The intrinsic stacking fault (ISF) on (111) in zinc(II) selenide (No. 216) (with 2×10²⁰ free holes per cm³) was studied in HSE06 on r2SCAN geometries (remark: not checked against measurements), where its fault energy per unit area equals 12.2 mJ/m².
The coherent (111) twin boundary in carborundum (No. 216) (a rotation twin, under 2% tensile biaxial strain in the plane) was studied in HSE06 on r2SCAN geometries (remark: not checked against measurements), where its fault energy per unit area equals 4.7 mJ/m².